Ag4SO4 (I-4) by r2SCAN+D4 => volume 15.2 Å³/atom
RbGaGe2S6 (P1) by r2SCAN+rVV10 => total magnetic moment per atom 0.00 Bohr magnetons per atom
TlBiO2 (C2/c) by HSE06+D3 => volume 19.9 Å³/atom
TcO3Cl (R3m) by r2SCAN+rVV10 => formation energy from the elements -1.24 eV per atom
HgPbF6 (R-3) by PBE => total magnetic moment per atom 0.00 Bohr magnetons per atom
LuNaSe2 (P63/mmc) by HSE06 => calculated smallest valence-to-conduction band separation at the same k-point 3.57 eV
MnCs2Cl6 (Fm-3m) by r2SCAN+U+rVV10 => mass density 3.44 g/cm³, energy relative to the most stable decomposition products -50 meV atom⁻¹
URbO3Cl (P21/m) by r²SCAN => bulk modulus B0 27 GPa
Ru2CrO6 (P42/mnm) by r2SCAN+U => elastic shear modulus 104 GPa, elastic modulus 272 GPa
AgScSeS (R3m) by G0W0@r2SCAN => calculated difference between the direct and fundamental G0W0 band gaps without excitonic effects 0.74 eV
Ag2CsF7 (C2/c) by r²SCAN => F2 release energy 1.29 eV per molecule, relative mass loss Δm/m0 for the first F2 release step 2.0 %
ScNiAl (Cmcm) by PBE => total magnetic moment per atom 0.00 Bohr magnetons per atom
barium zinc tungstate (Ba2ZnWO6) (R-3m) by r²SCAN => mass density 7.39 g/cm³, energy relative to the most stable decomposition products 29 meV atom⁻¹, cohesive energy 5.73 eV per atom
Cr2SiO6 (P42/mnm) by PBE => maximum magnetic moment on an individual atom 1.63 μB, spontaneous magnetization 0.00 T, spin polarization ratio at the Fermi energy (absolute value) 0.0 %, energy change from FM to the most stable non-FM ordering -15 meV per magnetic atom
lutetium oxybromide (LuOBr) (P4/nmm) by PBE => total magnetic moment per atom 0.00 Bohr magnetons per atom
Fe4HfY (F-43m) by r²SCAN => mass density 8.77 g/cm³, energy relative to the most stable decomposition products 55 meV atom⁻¹, cohesive energy 4.94 eV per atom, total density of states (TDOS) at EF 0.31 per eV per atom